First-principles data

Within HSE06 on r2SCAN geometries, an O atom (bonded to 2 In and 2 Zn; 3.93 Å from the defect) at interstitial H (charge +1; as a hydroxyl; nearest metals Zn at 2.2 Å, In at 2.6 Å, In at 2.7 Å, In at 2.7 Å and In at 2.9 Å) in In-Zn-O in the amorphous phase (In:Zn at. ratio 1:1) (remark: such values missed their lab check; a learned potential made the glass) is found to have a ¹⁷O NMR quadrupolar coupling parameter C_Q of 1.97 MHz.

Within r2SCAN ΔSCF on r2SCAN+rVV10 geometries, a surface O atom (bonded to Si, and to Cu of the adsorbate; 0.4 Å below the adsorbate-free surface's top heavy atom) beside the adsorbed product of the step O-H* + Cu(dmap)2 → O-Cu(dmap)* + Hdmap (dmap = 1-dimethylamino-2-propoxo) on α-cristobalite SiO$_2$(101) surface with 4.9 single silanol groups per nm² (coverage 0.61 per nm²) (remark: its lab check passed, but had no case like this; the product may have lower forms) is found to have an O 1s core ionization energy (relative to the vacuum level of the surface with no adsorbate, calibrated using one experimental peak) of 536.24 eV, an O 1s relative binding energy (substrate line set to zero) of -1.74 eV, an initial-state contribution to the O 1s core-level shift relative to the substrate peak of -1.02 eV and a final-state (screening) contribution to the O 1s binding energy shift from the substrate line of -0.72 eV.

a single Ni adatom on bare wurtzite ZnO(10-10) was studied in r2SCAN+rVV10 (remark: this method missed its lab check on metal adatoms; the adatom is metastable, as it's lower once it enters or rearranges the surface), where its adatom adsorption energy E$_{ads}$ (gas-phase atom as zero, negative if bound) equals -2.557 eV.

Ca on Al's site next to Hf on Al's site in alpha-Al2O3 (R-3c) (charge +2, spin 1, about C1 symmetry, nucleus: O with 4 Al at 1.87 to 2.20 Å and 1 O at 2.14 Å, with the most spin) was studied in PBEsol on HSE06 geometries, where its isotropic part of the ¹⁷O hyperfine tensor equals -16.5 MHz, its A$_{dip}$(¹⁷O) (A∥ = A$_{iso}$ + 2A_dip) equals -33.3 MHz, its ¹⁷O quadrupole coupling constant equals -6.42 MHz and its N↑ − N↓ in the atom's Voronoi cell equals 0.415 electrons.

The band of the skeletal bend at Mo bonded to four F and three O (mixed with the Mo-F stretch of F bonded to Hf and Mo; skeletal bend at Hf bonded to two F and six O; one mode per cell) at the reacting site after the step O-MoF5* + H2O → O-MoF4(OH)* + HF (earlier: MoF6 binds at O-H and loses F as HF) on hydroxylated m-HfO$_2$($\bar{1}$11) (2.3 terminal OH and 2.3 μ-OH per nm²) (1.3 nm² cell) was studied in DFT-PBEsol (remark: not checked against measurements; other bonds also changed, which the equation doesn't show; the product may have lower forms; less sure, as it couples to atoms that were held; rough, from few k-points), where its IR intensity per cell summed over both in-plane directions equals 42 km/mol.

Within HSE06 on r2SCAN geometries, MgZnO2 (Pmc21) with W on 6.25% of the Zn sites (1.3×10²¹ cm⁻³) (ordered alloy, periodic array of neutral dopants, at the undoped r2SCAN lattice, site symmetry 1, no spin-orbit coupling) (remark: not checked against measurements; another form is close in energy, and other methods may prefer it) is found to have a calculated mean energy of the third-lowest majority-spin W d level in the gap (above the valence band edge) of 2.74 eV, a calculated bottom of the third-lowest majority-spin W d level in the gap (above the valence band edge) of 2.73 eV, a calculated top of the third-lowest majority-spin W d level in the gap (above the valence band edge) of 2.74 eV, a filling of the third-lowest majority-spin W d level in the gap of 100 % and a share on W of the third-lowest majority-spin W d level in the gap of 69 %.

Si$_3$H$_8$* dissociation into SiH$_3$SiH$_2$SiH$_2$* and H* on Si-terminated TaSi$_2$(10$\bar{1}$2) with 15.7 preadsorbed F atoms per nm² (1.53 nm² cell) was studied in harmonic transition-state theory on rev-vdW-DF2 (remark: this method missed its lab check on clean surfaces' barriers; the layer has a lower arrangement that the search missed; the surface itself rearranges; counts from the reactant's rearranged layer; the search may have missed a lower arrangement of the layer; may include a further rebuilding of the surface), where its base-10 logarithm of the reaction probability per incident gas molecule at 300 °C, if not blocked by the layer equals -8.6.

The reaction 1/2 F2(g) → F(surface) on initially unpassivated ruthenium (10$\bar{1}$0) surface with fluorine adsorbed to an areal density of 13.1 atoms/nm² (0.92 nm² cell) was studied in RPBE//r2SCAN+rVV10 (remark: r2SCAN+rVV10 missed its lab check; r2SCAN+rVV10's magnetism here may be an artefact), where its mean reaction energy between zero coverage and this coverage equals -2.59 eV and its mean reaction energy between 8.7 nm⁻² and this coverage equals -2.17 eV.

Within DFT-r2SCAN, an ideal fcc Cu crystal (pulled normal to (553) at 0 K with the lateral lattice held and no shear, in its smallest cell, which allows no slip, tension positive) is found to have a tensile stress at 0% strain of 0.0 GPa, a tensile stress at 3% strain of 6.8 GPa, a tensile stress at 6% strain of 12.3 GPa, a tensile stress at 9% strain of 16.6 GPa, a tensile stress at 12% strain of 19.7 GPa and a tensile stress at 15% strain of 21.9 GPa.

A C atom (in C4H9S; bonded to 2 H and 2 C; one of 2 alike) of reacted BuSH (split into C4H9S (on Ru) and H (on Ru)) on bare (110) face of RuAl (coverage 1.00 per nm²) was studied in PBEsol ΔSCF on r2SCAN+rVV10 geometries (remark: not checked against measurements; other products may be lower), where its core-level C 1s binding-energy shift (relative to C bonded to 2 H and 2 C in gaseous BuSH, the lower in binding energy of 2 such, after adding the adsorbate-free surface's work function) equals -1.22 eV.

the Mo/o-Hf$_{0.5}$Zr$_{0.5}$O$_2$/Mo stack in short circuit ((001)-oriented Pca2_1 film, (110)-oriented metal) (8 cation planes thick, ordered alloy, bcc Mo strained to fit the film, abrupt single-domain model, polarization counted from cubic fluorite, with Sc in place of all the outermost cations and 1/2 O removed for each outermost cation at its top interface, polarized away from the top interface, planes counted from the interface that the polarization points away from) was studied in r2SCAN+rVV10 (remark: not checked against measurements), where its out-of-plane polar off-centering of cations relative to anions in cation plane 2 equals 0.24 Å, its out-of-plane polar off-centering of cations relative to anions in cation plane 3 equals 0.24 Å, its out-of-plane polar off-centering of cations relative to anions in cation plane 4 equals 0.24 Å, its out-of-plane polar off-centering of cations relative to anions in cation plane 5 equals 0.24 Å, its out-of-plane polar off-centering of cations relative to anions in cation plane 6 equals 0.25 Å and its out-of-plane polar off-centering of cations relative to anions in cation plane 7 equals 0.24 Å.

The $\mathrm{C_{Si}}$–$\mathrm{P_{Si}}$ complex in zinc-blende silicon carbide (3C polytype, charge +1, Cs symmetry, local vibrational mode: the 6th highest of 6, mainly a stretch of C-C, in a phonon gap) was studied in DFT-r2SCAN, where its fractional contribution to the mode kinetic energy from one C neighbor 1.69 Å from the defect's C equals 0.53, its fraction of the mode's kinetic energy localized on the defect's C atom equals 0.10, its fractional contribution to the mode's kinetic energy from one C neighbor 1.67 Å from the defect C (top contributor of 2 such neighbors) equals 0.05, its fraction of the mode's kinetic energy on a C atom 1.67 Å from the defect C (smaller fraction of 2 such atoms) equals 0.04 and its fractional contribution to the mode kinetic energy from one C neighbor 1.72 Å from the defect's C equals 0.04.

The band of the antisymmetric deformation of CH3 bonded to Ga (mixed with the antisymmetric deformation of CH3 bonded to Al; 2 modes per cell) at the reacting site before the step AlMe2* → AlMe* + Me* (earlier: AlMe3 monomer dissociates at its bond to Me) on bare amorphous InGaZnO$_4$ (1.2 nm² cell) was studied in DFT-PBEsol (remark: such values missed their lab check in r2SCAN+rVV10; one small patch, and a learned potential made the glass), where its intensity-weighted band centre (harmonic) equals 1378 cm-1.

Within RPBE//r2SCAN+rVV10, the etch step (*Ge)2(*GeCl)SiCl + Cl(g) → (*Ge)(*GeCl)SiCl2 + *Ge• (Cl• breaking the Si-Ge back bond, from the Si side; Ge in place of three of the site's Si neighbours) on Si(100)-(2×1) passivated with one Cl per dimer atom (two per dimer) (1.18 nm² cell) (remark: r2SCAN+rVV10 missed its lab check on barriers; a structure isn't fully relaxed; its electronic state is in doubt; semilocal DFT tends to lower or remove radicals' barriers; the saddle covers only part of the step; the saddle may be that of another motion) is found to have an activation energy from an intermediate of 0.25 eV.

Within HSE06 on r2SCAN+rVV10 geometries, perovskite CaTiO3 with 1 Ga for Ti and 1 Ta for Ti in 8 formula units (lowest arrangement found, stress-free, space group P1) (remark: not checked against measurements) is found to have a calculated band gap of 4.0 eV.

Within RPBE//rev-vdW-DF2, the conversion of adsorbed C5H4Et and one O adatom into the adsorbates cyclo[C(CH$_2$CH$_2$)CHCHCHCH] and OH on Ir(100) (remark: not checked against measurements) is found to have a ΔE$_r$ (each adsorbed species calculated separately) of -0.17 eV.

Sn(NMe2)4 adsorbed on fluorinated anatase TiO2(101), with 5.2 terminal F and 5.2 bridging F per nm² (coverage 0.86 per nm², intact) was studied in RPBE-D3//r2SCAN+rVV10 (remark: not checked against measurements; the gap nearly closes, so it's sensitive to the cell and method; at best metastable, as a reacted form is lower in r2SCAN+rVV10), where its E$_{ad}$ (negative values indicate attraction to the surface) equals -1.26 eV.

The $\mathrm{Ge_{Zr}}$–$\mathrm{Hf_{Zr}}$ complex in monoclinic zirconium oxide (P2$_1$/c, #14) (charge -2, atom: O with 1 Ge at 2.03 Å, 1 Zr at 2.05 Å and 1 Hf at 2.07 Å, 2.0 Å from the defect) was studied in PBEsol ΔSCF on r2SCAN geometries (remark: such values missed their lab check), where its O 1s BE shift referenced to the same crystallographic site in the pristine host equals -0.36 eV and its O 1s core-level binding energy shift relative to the average over O sites in the perfect crystal equals -0.58 eV.

dinickel silicide (Ni$_2$Si) (Pnma, #62) (Co2Si-type structure, axes b < a < c, in shear on (101) along [010], other stresses relaxed) was studied in RPBE, where its Cauchy shear stress at 1.4% shear strain equals 0.87 GPa, its Cauchy shear stress at 3.5% shear strain equals 2.17 GPa, its Cauchy shear stress at 7% shear strain equals 4.24 GPa, its Cauchy shear stress at 10.5% shear strain equals 6.02 GPa, its Cauchy shear stress at 14% shear strain equals 7.38 GPa and its Cauchy shear stress at 17.5% shear strain equals 8.21 GPa.

Within r2SCAN+rVV10//rev-vdW-DF2, the reaction 1/2 [NiCl2]2(g) + 2/3 SiH3CH3(g) → Ni(s) + 2/3 SiCl3CH3(g) + H2(g) (remark: this method missed its lab check, putting depositions too far uphill) is found to have a ΔE$_{rxn}$ (electronic) of -2.35 eV, a Gibbs reaction energy at 200 °C, all gases at 1 bar each of -2.39 eV, a Gibbs reaction energy at 300 °C, all gases at 1 bar each of -2.39 eV and a Gibbs reaction energy at 400 °C, all gases at 1 bar each of -2.40 eV.

Within LAK with a full core hole on r2SCAN geometries, an O atom (neighbours Ga at 2.03 Å (which has 5 O), In at 2.08 Å (5 O), In at 2.11 Å (6 O), Ga at 2.12 Å (6 O)) in amorphous In-Ga oxide (In:Ga = 1:2) (defect-free, quenched sample 2, 1 eV broadening, energy scale calibrated to ZnO's measured peak) (remark: such values missed their lab check; a learned potential made the glass) is found to have a X-ray absorption onset E$_{onset}$ at the O K edge (0.25 Mb criterion) of 531.62 eV, a center of gravity of the O K-edge absorption from 528 to 548 eV of 539.03 eV, an O K-edge NEXAFS peak position (1st of 2) of 535.4 eV and an E$_{peak}$ (O K-edge XAS, 2nd of 2 peaks) of 540.7 eV.

A surface Ge atom (bonded to 3 Ge, and to O of the adsorbate; 0.4 Å below the adsorbate-free surface's top heavy atom) beside the adsorbed product of the step MeOH → OMe* + H* (MeOH dissociates at a bond to H) on bare Ge(100) p(2×2) surface with tilted dimers (coverage 0.78 per nm²) was studied in HSE06 ΔSCF on r2SCAN+rVV10 geometries (remark: a 3p hole stands in for the 3d one; the product may have lower forms), where its Ge 3d5/2 core ionization energy (relative to the vacuum level of the surface with no adsorbate, calibrated using one experimental peak) equals 34.37 eV and its Ge 3d5/2 relative binding energy (substrate line set to zero) equals 0.55 eV.

The etch step (*Sb)2(*SbH)GaBr → the surface without it + GaBr(g) (GaBr leaving; once the site has reacted with 1 HBr) on GaSb (110) surface, no adsorbates (1.58 nm² cell) was studied in r2SCAN+rVV10 (remark: it's only for a move to another site; the saddle may be that of another motion), where its TS Bader partial charge on the reacting Ga atom equals 0.52 e.

An ordered monolayer of C6H6O (R-OH → RO* + ½ H2, R = phenyl) on bare TiN(100) (3.74 molecules per nm², 1 per cell) was studied in optB88-vdW on rev-vdW-DF2 geometries (remark: this kind of calculation missed its lab check; such changes were mostly too negative; noisy by about 0.05 eV), where its WF shift vs. uncoated substrate equals 0.89 eV.

Within LAK on r2SCAN geometries, an O atom (bonded to 1 In and 2 Ga at 1.86 to 2.10 Å) in In-Ga-O in the amorphous phase (In:Ga at. ratio 2:1) (defect-free, quenched sample 7) (remark: such values missed their lab check; a learned potential made the glass) is found to have a ¹⁷O NMR quadrupolar coupling parameter C_Q of 4.09 MHz.

layered hexagonal AlN co-doped with 8.33 cat% Ca and 8.33 cat% Hf, held flat (clamped to the wurtzite phase's (0001) plane at -2% biaxial strain, one quasi-random Al40Ca4Hf4N48 cell) was studied in HSE06 on r2SCAN+rVV10 geometries (remark: not checked against measurements), where its energy difference from the wurtzite film, E − E$_{film}$(wurtzite) equals 509.2 meV per formula unit.

The band of the rock of CH3 bonded to O (2 modes per cell) at the reacting site before the step OMe* + H* → MeOH (earlier: MeOH dissociates at a bond to H) on bare Rh(111) (1.0 nm² cell) was studied in DFT-PBEsol (remark: not checked against measurements), where its surface-normal component of the infrared intensity per cell equals 0.0 km/mol.

A Ga atom (bonded to 4 O; 3.62 Å from the defect) at an O vacancy holding one H (charge +1; as H on metal; the missing O was bonded to 4 Ga; nearest metals Ga at 1.9 Å, Ga at 2.2 Å, Ga at 2.3 Å, Ga at 2.5 Å and Ga at 3.3 Å) in In-Ga-O in the amorphous phase (In:Ga at. ratio 1:5) was studied in DFT-r2SCAN (remark: such values missed their lab check; a learned potential made the glass), where its ⁷¹Ga C_Q equals 18.3 MHz and its electric field gradient asymmetry parameter equals 0.39.

the intermediate in the aqueous cleavage of the Si-O bond of Si(OSiH3)2(OH)-OH (a cluster model of SiO2) by OH⁻ (3 further explicit waters, etchant at 1 mol/L, associative path; at this point: adduct) was studied in B3LYP-D4/C-PCM, where its length of the Si–O bond to the leaving group equals 1.772 Å.

a shorted capacitor of polar (Pca21) Hf0.5Zr0.5O2 (001) between W(110) electrodes (8 cation planes thick, ordered alloy, bcc W strained to fit the film, abrupt single-domain model, polarization counted from cubic fluorite, with Pt in place of the metal of the electrode's first plane at its top interface, polarized away from the top interface) was studied in PBEsol on r2SCAN+rVV10 geometries (remark: not checked against measurements; an electrode reconstructed), where its out-of-plane electric field E$_{film}$ (negative if opposed to the polarization P) equals -1.1 MV/cm.

The reaction B-O + CH3OH → B-OCH3 + H-O of one molecule with one B-O bond in B- and P-doped silica glass with B:P:Si = 3:2:14 (simulated as Si$_{28}$B$_6$P$_4$O$_{75}$) (at one 1.35 Å bond picked for a low product, with the attacked B bonded to 3 O, and the leaving O to 1 B and 1 Si at an angle of 155° to the bond) was studied in r2SCAN+rVV10 (remark: not checked against measurements; the glass is a bond-switching model), where its energy of the pre-reaction complex relative to the gas-phase molecule and the bare glass equals -0.75 eV.

The $\mathrm{Sc_{Al}}$–$\mathrm{Vac_{Al}}$ complex in wurtzite aluminum nitride (P6$_3$mc, #186) (net spin 2 μB at charge -1 and 1 μB at charge -2) was studied in DFT-HSE06 (remark: such values missed their lab check), where its PL band width W(0 K) for hole capture by the -2 state equals 0.47 eV.